Computed values

Within GGA-PBEsol, a neutral V_Ga center in NbGaC2 [P63mc, hexagonal] (32-atom supercell) (remark: doubtful) is found to have a total spin moment per cell of 0.249 μ_B and a maximum atom-resolved spin moment of 0.019 μ_B. Within r²SCAN+rVV10, an As_S center in W2SSeTe2 [P3m1, trigonal] (1 of 4 replaced) (remark: doubtful: the moment doesn't fit the electron count, so bands are partly filled on this k-mesh) is found to have a total spin moment per cell of 0.561 μ_B and a maximum atom-resolved spin moment of 0.072 μ_B. Within PBE+U, a neutral V_Ti center (site 1 of 2) in Ti2SrBaO6 [P4mm, tetragonal] (30-atom supercell) is found to have a total spin moment per cell of 3.997 μ_B and a maximum atom-resolved spin moment of 0.625 μ_B. Within GGA-PBEsol, a neutral In-on-As antisite (next to 1 Al and 3 In) in In2Ga2AlAs5 [R3m] (40-atom cell) (remark: doubtful) is found to have a total spin moment per cell of 0.171 μ_B and a maximum atom-resolved spin moment of 0.012 μ_B. P substituting for Se in MoSSe [P-6m2] (1 in 8) was studied in HSE03 (remark: doubtful), where its total spin moment per cell equals 0.500 μ_B and its maximum atom-resolved spin moment equals 0.108 μ_B. Within GGA-PBEsol, a neutral V_Ga center (site 4 of 5) in AlGa5N6 [Cm, monoclinic] (36-atom supercell) (remark: doubtful) is found to have a total spin moment per cell of 3 μ_B. A neutral W_S center (site 1 of 3) in W2S3Se [P3m1, trigonal] (24-atom supercell) was studied in rev-vdW-DF2, where its total spin moment per cell equals 2.003 μ_B and its maximum atom-resolved spin moment equals 1.271 μ_B. Within LDA+U, a Zn_Li center in antifluorite Li2S [Fm-3m, cubic] (1 of 32 replaced) is found to have a total spin moment per cell of 0.998 μ_B and a maximum atom-resolved spin moment of 0.246 μ_B. A Ga_Si center in GeSi2O6 [C2, monoclinic] (12.5% Ga doping) was studied in r²SCAN, where its total spin moment per cell equals 1 μ_B and its maximum atom-resolved spin moment equals 0.194 μ_B. Within r²SCAN, Nb substituting for Hf (site 1 of 2) in Hf3ZrO8 [Amm2] (1 in 6) is found to have a total spin moment per cell of 1 μ_B. Within r²SCAN+rVV10, B-site Zn in calcite-type gallium borate (1 of 8 replaced) is found to have a total spin moment per cell of 1 μ_B and a maximum atom-resolved spin moment of 0.190 μ_B. Within LDA, a neutral V_Mo center (site 2 of 4) in Mo4SSe7 [P3m1, trigonal] (36-atom supercell) (remark: doubtful: the moment doesn't fit the electron count, so bands are partly filled on this k-mesh) is found to have a total spin moment per cell of 0.625 μ_B and a maximum atom-resolved spin moment of 0.134 μ_B. Within GGA-PBE, a neutral F_i center in MoWO6 [Amm2, orthorhombic] (32-atom supercell) is found to have a total spin moment per cell of 1.001 μ_B and a maximum atom-resolved spin moment of 0.426 μ_B. Within LDA+U, a Pd_Co center in CoMg2O4 [Fd-3m, cubic] (1 of 4 replaced) (remark: doubtful) is found to have a total spin moment per cell of 7 μ_B and a maximum atom-resolved spin moment of 3.122 μ_B. A neutral V_Hf center in ZrHfO4 [P-4m2, tetragonal] (24-atom supercell) was studied in GGA-PBE, where its total spin moment per cell equals 4 μ_B and its maximum atom-resolved spin moment equals 0.626 μ_B. Within GGA-PBE, V substituting for W in NaNbWO6 [R3] (1 in 4) (remark: doubtful) is found to have a total spin moment per cell of 0.324 μ_B and a maximum atom-resolved spin moment of 0.021 μ_B. Within PBEsol+U, N substituting for O (next to 2 Nb) in Pb2FeNbO6 [Pmm2] (8.33% N) (remark: not the ground state; doubtful: the moment doesn't fit the electron count, so bands are partly filled on this k-mesh) is found to have a total spin moment per cell of 9.339 μ_B and a maximum atom-resolved spin moment of 4.103 μ_B. Within MS2, an Ag_Mg center (site 1 of 2) in SnCdMg2O4 [Pm, monoclinic] (1 of 8 replaced) (remark: doubtful) is found to have a total spin moment per cell of 0.479 μ_B and a maximum atom-resolved spin moment of 0.062 μ_B. Within LDA, a neutral Al vacancy in GaAlAsSb [R3m] (28-atom cell) (remark: doubtful) is found to have a total spin moment per cell of 0.249 μ_B and a maximum atom-resolved spin moment of 0.029 μ_B. Within LDA, a B_Si center (next to 1 C) in SnSi2CGe2 [P3m1, trigonal] ((0001) biaxial strain ε∥ = -2% (ordered-cell indexing), 25% B) (remark: doubtful) is found to have a total spin moment per cell of 0.188 μ_B and a maximum atom-resolved spin moment of 0.016 μ_B. As substituting for Te in antifluorite Li2Te [Fm-3m] (25% As) was studied in LDA (remark: doubtful), where its total spin moment per cell equals 0.463 μ_B and its maximum atom-resolved spin moment equals 0.093 μ_B. Within LDA, an Al_Sn center in a sheet of SnGeS2 (25% Al doping) is found to have a total spin moment per cell of 1 μ_B and a maximum atom-resolved spin moment of 0.531 μ_B. A neutral V_Cl center in a sheet of AlCl3 (32-atom supercell) was studied in GGA-PBEsol, where its total spin moment per cell equals 1 μ_B and its maximum atom-resolved spin moment equals 0.087 μ_B. Within RPBE, a Se_Cl center in BiSrO2Cl [Cmcm, orthorhombic] (25% Se doping) is found to have a total spin moment per cell of 1 μ_B and a maximum atom-resolved spin moment of 0.459 μ_B.